Computed values

Cu3In (Pm-3m) | OFR2 | DOS near E_F (about ±0.2 eV): 0.286 states/eV per atom | average electron speed at the Fermi level: 11.55 10⁵ m/s